Computed values

We ran r2SCAN+rVV10 on the reaction Al(SCH3)3* → Al vacancy + Al(SCH3)3(g) at a top Al atom (originally bonded to 3 F and 3 O) on (0001) surface of fluorinated α-Al2O3, 10.2 F atoms/nm² (in a rebuilt form of the surface, 1.37 nm² cell) (remark: not checked against measurements; a state may be metastable; the surface has many rebuilt forms, and lower ones may exist) and found that its energy required for desorption of the etch product is 5.78 eV.
When the reaction Al(PEt3)2* + 3 F* → AlF3(PEt3)2(g) at the added Al atom (originally bonded to 5 F) on (01-12) face of α-AlF3 after addition of one AlF3 formula unit (1.92 nm² cell) is calculated with HSE06-D3(BJ)//r2SCAN+rVV10 (remark: not checked against measurements; a state may be metastable), the energy required for desorption of the etch product is 3.66 eV.
When the reaction Sc(OiPr)3* → Sc vacancy + Sc(OiPr)3(g) at a top Sc atom (originally bonded to 5 F) on fivefold site on the (100) surface of ScF3 (1.62 nm² cell) is calculated with ωB97M-V//r2SCAN+rVV10 (remark: not checked against measurements; a state may be metastable; includes a rearrangement of the surface; the vacancy's form may be peculiar to r2SCAN+rVV10), the energy required for desorption of the etch product is 5.65 eV.
When the reaction Pb(NH3)2* + 2 F* → Pb vacancy + PbF2(NH3)2(g) at a top Pb atom (originally bonded to 7 F) on β-PbF2(111) (1.35 nm² cell) is calculated with ωB97M-V//r2SCAN+rVV10 (remark: not checked against measurements; a state may be metastable; the vacancy's form may be peculiar to r2SCAN+rVV10), the energy required for desorption of the etch product is 2.17 eV.
When the reaction ZnCl2* → Zn vacancy + ZnCl2(g) at a top Zn atom (originally bonded to 5 F) on (101) ZnF2 (1.32 nm² cell) is calculated with HSE06-D3(BJ)//r2SCAN+rVV10 (remark: not checked against measurements; a state may be metastable), the energy required for desorption of the etch product is 2.91 eV.
We ran ωB97M-V//r2SCAN+rVV10 on the reaction La(HCOO)3* → La vacancy + La(HCOO)3(g) at a top La atom (originally bonded to 8 Cl) on (10-10) LaCl3 (1.96 nm² cell) (remark: not checked against measurements) and found that its energy required for desorption of the etch product is 5.48 eV.
We ran rev-vdW-DF2//r2SCAN+rVV10 on the reaction Sn(OiPr)* + 3 F* → Sn vacancy + SnF3(OiPr)(g) at a top Sn atom (originally bonded to 5 O and 1 F) on fluorinated (110) face of rutile-phase SnO2 carrying 9.3 fluorine atoms per square nanometer (1.29 nm² cell) (remark: not checked against measurements; a state may be metastable; sensitive to the slab's thickness) and found that its energy required for desorption of the etch product is 4.71 eV.
When the reaction Zr(CH3COO)4* → Zr(CH3COO)4(g) at the added Zr atom (originally bonded to 6 F) on (100) surface of β-ZrF4 with one ZrF4 unit added (1.54 nm² cell) is calculated with r2SCAN+rVV10 (remark: not checked against measurements; a state may be metastable), the energy required for desorption of the etch product is 3.80 eV.
We ran HSE06-D3(BJ)//r2SCAN+rVV10 on the reaction Mn(OCH3)* + Cl* → Mn vacancy + MnCl(OCH3)(g) at a top Mn atom (originally bonded to 5 Cl) on (10-14) MnCl2 (1.58 nm² cell) (remark: not checked against measurements) and found that its energy required for desorption of the etch product is 3.35 eV.
When the reaction Hf(py)2* + 4 F* → Hf vacancy + HfF4(py)2(g) (py = pyridine) at a top Hf atom (originally bonded to 6 F; already out on the surface, 6.3 Å from its lattice site) on fluorinated (-111) facet of m-HfO2 carrying 18.3 F per square nanometre (in a rebuilt form of the surface, 1.31 nm² cell) is calculated with rev-vdW-DF2//r2SCAN+rVV10 (remark: not checked against measurements; crowded by its periodic images; the surface has many rebuilt forms, and lower ones may exist; the surface is metastable, as it has a lower form), the energy required for desorption of the etch product is 3.14 eV.
We ran HSE06-D3(BJ)//r2SCAN+rVV10 on the reaction Ga(NMe2)* + 2 F* → Ga vacancy + GaF2(NMe2)(g) at a top Ga atom (originally bonded to 6 F) on GaF3(01-12) at its sixfold site (2.01 nm² cell) (remark: not checked against measurements; a state may be metastable) and found that its energy required for desorption of the etch product is 4.05 eV.
When the reaction YCl3(N2H4)* + 3 H* (on O) → Y vacancy holding 3 H + YCl3(N2H4)(g) at a top Y atom (originally bonded to 5 O) on bare bixbyite-type Y2O3(111) (1.94 nm² cell) is calculated with RPBE//r2SCAN+rVV10 (remark: not checked against measurements; a state may be metastable), the energy required for desorption of the etch product is 3.61 eV.